DFT results

monoclinic LuBiO$_{4}$ (lutetium bismuth oxide) (#13) by DFT-PBEsol => electron band mass 0.22 m0
orthorhombic NaIn$_{2}$Br$_{3}$ (sodium indium bromide) (#71) by LAK => electron band mass 0.48 m0
orthorhombic C$_{4}$H$_{10}$N$_{2}$O$_{4}$ (#19), -1.5% biaxial strain in the (001) plane by HSE06+D3 => electron band mass 3.05 m0
rhombohedral AcCuF$_{6}$ (actinium copper fluoride) (#166) by DFT (r2SCAN) (remark: not the ground state; doubtful) => electron band mass 1.39 m0
C13H6F3I2N (P212121), at 6 GPa by HSE06+D3 => electron band mass 2.72 m0
CsRbK2Sr4Bi4 (I4mm), -1.6% biaxial strain in the (001) plane by hybrid DFT (HSE06) => electron band mass 0.17 m0
orthorhombic CFN (#44) by TASK => electron band mass 0.93 m0
C4O2S4 (P21/c), at 1 GPa by HSE06+D3 => electron band mass 2.01 m0
rhombohedral CaPb$_{2}$B$_{6}$O$_{12}$ (#148), -0.75% biaxial strain in the (0001) plane by r2SCAN+rVV10 => electron band mass 2.32 m0
tetragonal Zn$_{4}$HgSSe$_{4}$ (#119) by GAM => electron band mass 0.08 m0
monoclinic Ag$_{2}$CO$_{3}$ (#11), -1.5% uniaxial strain along [100] by DFT-PBEsol => electron band mass 0.78 m0
monoclinic Nb$_{4}$Li$_{4}$SO$_{7}$ (#8) by BEEF-vdW => electron band mass 2.27 m0